Simulation summary

ordered ScTiNi4Al0.5Ga1.5 (space group Cm) by HSE (remark: doubtful: it includes the strain energy of another functional's geometry) -> energy of mixing from ScTiNi4Al2 and ScTiNi4Ga2 in the P-6m2 structure -0.779 meV/atom